- PtGa [Pnma, orthorhombic]: r2SCAN meta-GGA volume per atom 17 Å3/atom
- ZrAu [P4/nmm, tetragonal]: r2SCAN meta-GGA volume per atom 20 Å3/atom